First-principles data

Calculations on the atomic P adsorbate on the Al3Sc (111) facet terminated by both Al and Sc (phosphorus coverage of 1.1 nm⁻², most stable position) with rev-vdW-DF2 yield a wavenumber ν̃ of the lowest of three localised phosphorus vibrations in a static lattice of 199 cm⁻¹, a median of the three phosphorus vibration frequencies in the rigid-lattice approximation of 235 cm⁻¹ and a largest of the three phosphorus vibration frequencies in the rigid-lattice approximation of 240 cm⁻¹.
With rev-vdW-DF2, we obtain for P/RuAl(100) (Al-terminated surface) (phosphorus coverage of 1.4 nm⁻², most stable position) a wavenumber ν̃ of the lowest of three localised phosphorus vibrations in a static lattice of 188 cm⁻¹, a median of the three phosphorus vibration frequencies in the rigid-lattice approximation of 193 cm⁻¹ and a largest of the three phosphorus vibration frequencies in the rigid-lattice approximation of 257 cm⁻¹.
Calculations on atomic P on the Ni/Si-terminated NiSi(010) surface (axes b < a < c, 1.7 P atoms/nm², most stable site) with rev-vdW-DF2 yield a wavenumber ν̃ of the lowest of three localised phosphorus vibrations in a static lattice of 205 cm⁻¹, a median of the three phosphorus vibration frequencies in the rigid-lattice approximation of 282 cm⁻¹ and a largest of the three phosphorus vibration frequencies in the rigid-lattice approximation of 323 cm⁻¹.
Calculations on atomic P on the Al-terminated Al3Ta(110) surface (1.4 P atoms/nm², most stable site) with rev-vdW-DF2 yield a wavenumber ν̃ of the lowest of three localised phosphorus vibrations in a static lattice of 159 cm⁻¹, a median of the three phosphorus vibration frequencies in the rigid-lattice approximation of 264 cm⁻¹ and a largest of the three phosphorus vibration frequencies in the rigid-lattice approximation of 325 cm⁻¹.
With rev-vdW-DF2, we obtain for subsurface interstitial P under the Al-terminated γ-TiAl(110) surface (indices of the four-atom cell, 1.5 P atoms/nm², most stable site 2.15 to 5 Å deep) (remark: metastable, as a structure with a displaced host atom lies over 1 eV lower) a wavenumber ν̃ of the lowest of three localised phosphorus vibrations in a static lattice of 381 cm⁻¹, a median of the three phosphorus vibration frequencies in the rigid-lattice approximation of 448 cm⁻¹ and a largest of the three phosphorus vibration frequencies in the rigid-lattice approximation of 468 cm⁻¹.
Calculations on atomic P on the Ru(0001) surface (1.7 P atoms/nm², most stable site) with rev-vdW-DF2 yield a wavenumber ν̃ of the lowest of three localised phosphorus vibrations in a static lattice of 225 cm⁻¹, a median of the three phosphorus vibration frequencies in the rigid-lattice approximation of 228 cm⁻¹ and a largest of the three phosphorus vibration frequencies in the rigid-lattice approximation of 341 cm⁻¹.